LDA predicts that 3R-AlCuO2 (-2.4% isotropic strain within the (0001) plane) has an elastic strain energy of 13.54 meV/atom and a ⟨σ_∥⟩ (tension positive) of -9.882 GPa.